Simulation summary

Compound, Symmetry, Case, Functional, Remark, Result, experimental value
O1 Sr1, P6_3mc, -, r2SCAN meta-GGA, -, lowest optical phonon at the zone centre (negative if imaginary) 47.56 cm⁻¹; mean electronic relative permittivity 3.136; long-wavelength refractive index (mean over directions) 1.771; birefringence (extraordinary less ordinary index) 0.014, "O1 Sr1 (Fm-3m): refractive index = 1.87 (at 589.3 nm, 293 K); O1 Sr1 (rocksalt, Fm-3m): electronic permittivity = 3.46"
Co1 Mo2 Rh1, Pmmm, uniaxially strained by +1.2% along [001], PET-MAD-S 1.6 (machine-learned potential), -, volume 14 Å³/atom, -
Ga2 In1 P2 Sb1, Imm2, -, r2SCAN meta-GGA, -, calculated band gap 0.5 eV, -
Au2 Cu1 Ge4 La2 Pt1, C222, -, optB88-vdW, doubtful: it includes the strain energy of another functional's geometry, formation energy -0.6 eV/atom, -